## orthorhombic intermetallic MgPdAu (Pnma, #62)
r2SCAN meta-GGA results
bulk modulus: 123 GPa

## tetragonal intermetallic Mg₂Ni₄GaBi (P4/mmm, #123)
r2SCAN meta-GGA results
formation energy: -0.11 eV atom⁻¹